1. Ge-I, In(Ge)–S(Ge) complex, at the measured lattice, charge 0, spin 1/2, about C3v symmetry, nucleus: Ge with 4 Ge at 2.45 Å, 7.93 Å from the atom with the most spin, mean of 6 alike: DD-PBE0 on HSE06 geometries (remark: the cell is far too small for this state; sensitive to the k-mesh; the isotropic part lacks core polarization) isotropic ⁷³Ge hyperfine coupling a -13.2 MHz, axial ⁷³Ge hyperfine coupling b (A∥ = a + 2b) -0.24 MHz